Calculated properties

| formula | system | theory | remark | result |
|---|---|---|---|---|
| zinc blende polymorph of Al0.67Sc0.33N with an anion-site As fraction of 4.17% | stress-free, Al32Sc16N46As2 SQS supercell, one configuration | r2SCAN+rVV10 | not checked against measurements | energy relative to the wurtzite phase 104.3 meV per formula unit |
| aqueous cleavage of the Si-N bond of Si(SiH3)2(NH2)-NHSiH3 (a cluster model of silicon-rich nitride) by F⁻ | 3 additional explicit water molecules, 1 M etchant, associative mechanism | LC-ωPBE-D3(BJ)/SMD//B3LYP-D4 | this method missed its lab check; rough, as its top isn't a saddle; ωB97M-V's Si-N barriers are far below those from measured etch rates | Gibbs energy barrier at 25 °C (largest rise from the reactants or any minimum reached first) 88.2 kJ/mol; log10 of the Eyring rate per bond in s⁻¹ (25 °C, 1 mol/L of etchant) -2.7 |
| product-side complex on the gas-phase ligand-exchange pathway from Ta(CH3)Cl4 + Al(CH3)3 to Ta(CH3)2Cl3 + Al(CH3)2Cl | S = 0 | ωB97X-D3(BJ) | - | Ta-Cl distance (bond that the reaction breaks) 2.69 Å; Ta-Cl Mayer bond order (bond that the reaction breaks) 0.42; Al-C distance (bond that the reaction breaks) 4.91 Å; Al-C Mayer bond order (bond that the reaction breaks) 0.00; Ta-C distance (bond that the reaction forms) 2.12 Å; Ta-C Mayer bond order (bond that the reaction forms) 1.13 |
| amorphous InGaZnO4 surface model (OH coverage = 6.9 nm⁻²) | band of the antisymmetric W-F stretch of F bonded to W (one mode per cell) at the reacting site before the step O-H* + O-WF5* → (O)2WF4* + HF (earlier: WF6 binds at O-H and loses F as HF), slab model with a cell area of 1.2 nm² | r2SCAN+rVV10 | one small patch, and a learned potential made the glass | mean length of the stretching bonds 1.909 Å; Cartesian force constant between the bond's two atoms (along the bond) 17.3 eV/Å²; share of the named motion in the band 70 % |
| amorphous Al2O3 between TiN(001) electrodes with 5.2 more O per nm² | Al atom (bonded to 4 O at 1.70 to 1.79 Å; bonded to the added O; 2.8 Å into the amorphous Al2O3 from the electrode's outer plane) at interstitial O (1.7 Å into the amorphous Al2O3 from the electrode's outer plane) in a stack | r2SCAN | one small model of the interface; the stack has a lower, rebuilt form; includes a wider rearrangement of the stack; atoms move off their sites | Bader charge of Al (ground state) 2.57 e; gain of electrons on the atom with a core hole (in the bands within about 1 eV of the Fermi level) 0.00 |
| gas-phase dissociation CoCp(CO)(SMe2) → CoCp(CO) + Me2S | - | B2GP-PLYP-D3(BJ)//ωB97X-D3(BJ) | not checked against measurements; a ground state's spin is unsure | bond dissociation energy at 0 K 1.66 eV |
| low-quartz SiO2(0001) with 5.6 HF per nm² in addition to 9.7 geminal silanols per nm² | one impact of a neutral 25 eV Ar atom, incident along the normal, aimed at a point 0.1 Å from the highest Si atom, on a line that passes 0.63 Å from O 3.1 Å above the top and 0.63 Å from H 2.6 Å above the top, slab at 0 K, at the moment of the greatest force on the projectile | RPBE on r2SCAN geometries | not checked against measurements; one trajectory, not a mean | potential energy (relative to the slab at rest and the projectile far away) 7.27 eV |
| single adatom of Cr at a step of type A (square microfacet) on Pt(111) | - | transition-state theory on PBEsol | the same calculation in r2SCAN+rVV10 missed its lab check on barriers | rate per path of descending the step by a hop (25 °C) 40000 s⁻¹; rate per path of descending the step by a hop (100 °C) 1.5e+06 s⁻¹; rate per path of descending the step by a hop (250 °C) 9.2e+07 s⁻¹; rate per path of descending the step by a hop (400 °C) 9.1e+08 s⁻¹ |
| interstitial oxygen close to the interface of o-Hf0.5Zr0.5O2(100) with amorphous SiO2 | 3.0 Å into the orthorhombic Hf0.5Zr0.5O2 from interface 2, bonded to 1 Hf + 2 Zr at charge +1, bonded to 1 Hf + 2 Zr at charge -2 | HSE06 | one site in one model; includes a wider rearrangement of the stack; the defect moves or rebonds away from this site; its depth differs with its charge; this method missed its lab check | transition level above valence band of orthorhombic Hf0.5Zr0.5O2 (+1/0) 1.43 eV; transition level below conduction band of orthorhombic Hf0.5Zr0.5O2 (+1/0) 4.13 eV; transition level above valence band of amorphous SiO2 (+1/0) 1.82 eV; transition level below conduction band of amorphous SiO2 (+1/0) 5.65 eV |
| AlN(10-10) surface with each top-layer Al capped by one OH and each top-layer N by one H | band of the bend of NH bonded to three Al (the higher in wavenumber of 2 such; one mode per cell) at the reacting site before the step O-H* + MoO2Cl2 → O-MoO2Cl* + HCl, slab model with a cell area of 0.9 nm² | PBEsol | - | harmonic wavenumber 999 cm-1 |
| SiHCl2 at Si-terminated WSi2(112) (tetragonal polymorph) precovered by 4.0 N(CH3)2 per nm² | periodic surface cell of 1.24 square nanometres | r2SCAN+rVV10//rev-vdW-DF2 | the same calculation in rev-vdW-DF2 missed its lab check on clean surfaces; an adsorbed state may be short-lived | change in adsorption energy from the clean surface (positive if weaker) 0.60 eV |
| MoCp(CO)2(NO)/O2/H2 thermal ALD process for Mo on Mo(111) | doses: 10 Pa for 2 s then 100 Pa for 10 s then 100 Pa for 10 s, with 5 s purges | a mean-field microkinetic model on optB88-vdW//rev-vdW-DF2 (worse than guessing on published processes) | this model missed its lab check; the precursor already loosens a ligand as it lands; the model has no sink for the precursor's carbon, so any that stays limits growth; saturation is unsure, as dense layers rebuild the surface; no growth of Mo, with solid MoO2 favoured; that may be false, as this functional puts deposition too far uphill | net Mo growth per cycle (100 °C) 0.00 atoms/nm²; net Mo growth per cycle (200 °C) 0.00 atoms/nm² |